First-principles data

With PBEsol, we obtain for a (11-20)-oriented trigonal NiCo<sub>2</sub>Si<sub>6</sub> surface (P-3m1, No. 164) (5.7 Å film) an average nearest-neighbor distance of 2.280 Å, a distance between the top and bottom atomic planes of the slab of 3.834 Å and a shortest interatomic contact of 2.265 Å.

With PBE, we obtain for the (110) surface of Ti2GaAl (P4/mmm) (6.0 Å film) an average nearest-neighbor distance of 2.775 Å, a distance between the top and bottom atomic planes of the slab of 4.196 Å and a shortest interatomic contact of 2.764 Å.